Simulation summary

1. La3Ir7Pd2 [C2/m]: PBEsol density of states within about 0.4 eV of the Fermi energy 0.827 states/eV per atom
2. HfZrTiPtAu2Al3 [Pm]: LAK (remark: doubtful: it includes the strain energy of another functional's geometry) mixing energy relative to HfZr2PtAu2Al3 and HfTi2PtAu2Al3 in the Amm2 structure 1.157 meV atom⁻¹
3. Nb3W4Mo4 [C2/m]: vdW-DF2 density of states within about 0.4 eV of the Fermi energy 0.504 states/eV per atom
4. Al2Si2O7(010) surface [P21/c], 4.7 Å film: PBEsol valence band maximum below the vacuum level 7.4 eV
5. Ca2AgN(001) surface [Cmcm], 14.6 Å film: optB88-vdW work function φ 3.1 eV
6. Sc2LiAlGa [Pmc21]: r2SCAN density of states within about 0.4 eV of the Fermi energy 0.686 states/eV per atom, mixing energy relative to Sc2LiGa2 and Sc2LiAl2 in the P4/mbm structure -0.521 meV atom⁻¹
7. Cs3F2Cl(10-10) surface [P-3m1], 7.6 Å film: PBEsol calculated direct band gap 4.356 eV
8. RbLi2BiCl6 [R-3], (11-20) surface, 9.9 Å film: HISS (remark: doubtful: the cell's symmetry or starting geometry may have kept it from a lower structure) calculated direct band gap 4.817 eV
9. Nb4AlB [P4/mcc]: MACE-MPA-0 (machine-learned potential) Voigt–Reuss–Hill shear modulus 81.07 GPa, Hill-averaged Young's modulus 214.1 GPa, elastic stiffness coefficient c11 272.9 GPa, elastic stiffness coefficient c12 140.4 GPa, elastic stiffness coefficient c13 172.8 GPa, elastic stiffness coefficient c33 275.8 GPa
10. Zn3Mo2O9 [P21/m], As dopant on a Mo site (As_Mo) (site 2 of 2), 1 in 4: LDA (remark: doubtful: the moment doesn't fit the electron count, so bands are partly filled on this k-mesh) net spin magnetisation per cell 0.850 μ_B, maximum site-projected spin moment 0.139 μ_B
11. CaAg2TeSe4(110) surface [Imma], 14.1 Å film: HSE06 calculated bandgap 0.0 eV
12. Ni2AuSn(101) surface [I4/mmm], 4.4 Å film: HSE06 (remark: doubtful) density of states within about 0.2 eV of the Fermi energy 0.414 states/eV per atom
13. L12 Pt3Sn [Pm-3m], Cu dopant on a Sn site (Cu_Sn), 1 in 8: vdW-DF2 ΔE_sub 0.6 eV
14. iodine monochloride [Cm], neutral antisite I on the Cl sublattice (I_Cl) (1-fold site), 32-atom cell, I-rich: LDA (remark: doubtful: it includes the strain energy of another functional's geometry) defect formation enthalpy ΔH_f -0.9 eV
15. LiRh4ZnGa2 [P4/mmm]: PBEsol+DMFT calculated bandgap 0.0 eV
16. Hf2TiSe4Te2 [Cm], sheet, 1 layer: MS-B86bl work function φ 4.8 eV
17. HfTi2Te4Se2 [C2/c]: r2SCAN+D3(BJ) ΔH_f -1.0 eV/atom
18. Co2CuSn4(10-11) surface [R-3m], 10.5 Å film: PBEsol+DMFT calculated bandgap 0.0 eV
19. KInSbH [R3m]: LDA (remark: doubtful) hole effective mass m_h* harmonically averaged over directions 0.179 m_e
20. BaLaO [P4/nmm], neutral antisite La on the Ba sublattice (La_Ba), 24-atom cell, from the pure elements: PBEsol (remark: doubtful: it relaxed to a cell whose proportions differ from the given one's by over 8%) defect formation enthalpy ΔH_f 0.8 eV
21. barium nitride hydride [R3m], P dopant on a N site (P_N), 1 in 7: PBEsol+D3(BJ) (remark: doubtful: it includes the strain energy of another functional's geometry) ΔE_sub 0.0 eV
22. LaYRuCu(110) surface [F-43m], 4.9 Å film: WC work function φ 2.0 eV
23. RbCaBrI2 [P21/m], Se dopant on a Br site (Se_Br), 1 in 6: HSE06 unit-cell parameter a 9.531 Å, unit-cell edge length b 4.701 Å, lattice parameter c 9.992 Å, average nearest-neighbor distance at the doped site 2.829 Å, change in average atomic volume 1.046 %
24. Y2Ir3AuSi4 [C222], neutral Au vacancy, 40-atom cell, from the pure elements: PBEsol defect formation enthalpy ΔH_f 0.8 eV
25. Mg5Pt6Al(001) surface [Immm], 12.4 Å film: PBEsol work function φ 4.2 eV
26. MgCdHg3S5 [R3m]: PBEsol elastic stiffness coefficient c33 90.35 GPa, elastic stiffness coefficient c44 14.14 GPa, ν_VRH 0.374, polycrystalline longitudinal sound velocity 3.670 km s⁻¹, polycrystalline shear wave velocity 1.647 km s⁻¹, θ_D from the mean sound velocity 190.0 K
27. chalcopyrite silver aluminum sulfide, Bi dopant on an Ag site (Bi_Ag), 1 in 8: r2SCAN+rVV10 ΔE_sub 2.2 eV
28. MoGeO2(11-20) surface [R-3m], 8.4 Å film: r2SCAN specific surface energy 1.0 J m⁻²
29. TiNb2V [F-43m]: r2SCAN (remark: doubtful: a missing or small moment may come from starting with too little spin, or none) ΔH_f 0.1 eV/atom
30. ZrOTe [P4/nmm], I dopant on a Te site (I_Te), 1 in 8: rVV10 ΔE_sub -0.2 eV
31. niobium disulfide [R3m], two-dimensional (2D) nanosheet, 4 layers: HSE06+D3(BJ) density of states within about 0.2 eV of the Fermi energy 0.529 states/eV per atom
32. MoMn2Ga [P4/mmm]: PBEsol+DMFT maximum dynamically screened moment of a d shell in the paramagnetic state 0.687 μ_B, maximum equal-time d-shell moment 2.092 μ_B